Within DFT (r2SCAN), a Zn atom (bonded to 4 O; 3.13 Å from the defect) at an O vacancy holding one H (charge +1; as H on metal; the missing O was bonded to 1 In, 1 Ga and 2 Zn; nearest metals Zn at 1.7 Å, Zn at 1.9 Å, Ga at 2.2 Å, In at 2.5 Å and Zn at 3.1 Å) in a-InGaZnO4 (low density, 4.75 g/cc) (remark: such values missed their lab check; a learned potential made the glass) is found to have a C_Q (e²qQ/h) of ⁶⁷Zn of 31.9 MHz and an asymmetry ηQ of the quadrupole coupling tensor of 0.56.